Calculated properties

harmonic transition-state theory on RPBE//rev-vdW-DF2 gives the reaction MoOCl4* → MoCl4* + O* on Mo(110) precovered with 3.6 C2H5 per nm² (1.12 nm² cell) (remark: the barrier may be too high, as the path starts above the reactants' lowest state; the layer rearranges into a higher form than its reference, and a lower one may exist; may be too fast, as any rise to the separated fragments isn't counted) a base-10 logarithm of the reaction probability per incident gas molecule at 300 °C, if not blocked by the layer of 0.0. harmonic transition-state theory on r2SCAN+rVV10//rev-vdW-DF2 gives the reaction HCOOH* → HCO* + OH* on Ru(0001) precovered with 1.9 (EtCp) per nm² (lateral cell area: 1.59 nm²) (remark: the same calculation in rev-vdW-DF2 missed its lab check on clean surfaces' barriers; any barrier to entering the layer is left out) a base-10 logarithm of the reaction probability per incident gas molecule at 300 °C, if not blocked by the layer of 0.0. harmonic transition-state theory on rev-vdW-DF2 gives CH<sub>3</sub>OH(ads) → CH<sub>2</sub>OH(ads) + H(ads) on Ir(111) at a F precoverage of 13.6 nm⁻² (lateral cell area: 1.03 nm²) (remark: this method missed its lab check on clean surfaces' barriers; any barrier to entering the layer is left out) a base-10 logarithm of the reaction probability per incident gas molecule at 300 °C, if not blocked by the layer of 0.0. harmonic transition-state theory on RPBE//rev-vdW-DF2 predicts that the reaction Cu(acac)2* → Cu(acac)* + acac* on Al-terminated θ-CuAl2(001) precovered with 3.8 CH3 per nm² (1.83 nm² cell, acac: acetylacetonate) (remark: the barrier may be far too high, as the path may not begin at the reactant's lowest pose; the surface itself rearranges; the layer rearranges into a higher form than its reference, and a lower one may exist; the search may have missed a lower arrangement of the layer; an earlier saddle may be higher; may be too fast, as any rise to the separated fragments isn't counted) has a base-10 logarithm of the reaction probability per incident gas molecule at 300 °C, if not blocked by the layer of -2.1. harmonic transition-state theory on r2SCAN+rVV10//rev-vdW-DF2 predicts that the reaction Rh(C2H4)2(Cp)* → Rh(C2H4)(Cp)* + C2H4* on Rh(111) precovered with 1.9 (Cp) per nm² (lateral cell area: 1.57 nm²) (remark: the same calculation in rev-vdW-DF2 missed its lab check on clean surfaces' barriers; any barrier to entering the layer is left out; only an estimate, as no saddle converged; the slab's lower magnetic state isn't used; may be too fast, as any rise to the separated fragments isn't counted) has a base-10 logarithm of the reaction probability per incident gas molecule at 300 °C, if not blocked by the layer of -1.3. harmonic transition-state theory on optB88-vdW//rev-vdW-DF2 gives the decomposition of Si<sub>2</sub>H<sub>6</sub>* to SiH<sub>3</sub>SiH<sub>2</sub>* + H* over silicon-terminated tetragonal MoSi<sub>2</sub>(112) with preadsorbed oxygen (7.3 atoms/nm²) (lateral cell area: 1.24 nm²) (remark: the same calculation in rev-vdW-DF2 missed its lab check on clean surfaces' barriers; the layer has a lower arrangement that the search missed; the surface itself rearranges; counts from the reactant's rearranged layer; may include a further rebuilding of the surface; a lower path may have been missed; any barrier to entering the layer is left out) a base-10 logarithm of the reaction probability per incident gas molecule at 300 °C, if not blocked by the layer of -1.8.